Calculated properties

Crystal & Case & Method & Ca–O (ligand carbonyl) bond distance [angstrom] & Calcium–hydroxide bond length [angstrom] & min. Ca–water bond length [angstrom] & Longest Ca–water bond distance [angstrom] \\
\hline
[Ca(C₅H₇O₂)(OH)(H₂O)₃] in aqueous solution & distorted octahedral, singlet, ligand bound by 2 carbonyl O; ligand, in any protonation state: acetylacetonate & B3LYP-D4/C-PCM with no outer waters & 2.314 & 2.214 & 2.426 & 2.457 \\